Computed values

formula	symmetry	system	theory	remark	energy relative to the I4/mmm phase [meV atom⁻¹]
alpha-cristobalite SiO2	-	-	DFT-PBE	doubtful: it includes the strain energy of another functional's geometry	-39.11
monoclinic Nb2O5	P2/m	-	DFT (r2SCAN)	-	-137.5
hcp Cu	-	-	GFN1-xTB (tight binding)	-	-15.56
Ta2O5	Pbam	-	SevenNet-0+D3(BJ) (machine-learned potential)	doubtful: it relaxed to a cell whose proportions differ from the given one's by over 8%	-53.52
tetragonal NaAgO	I4/mmm	started as I-4m2	DFT-PBEsol	-	0.00
BaS2	Cmmm	-	r²SCAN+D3(BJ)	-	15.38
V2S5	Pmmn	-	PET-OMat-S (machine-learned potential)	-	-198.3
WN	C2/m	-	TPSS	doubtful: it includes the strain energy of another functional's geometry	-41.14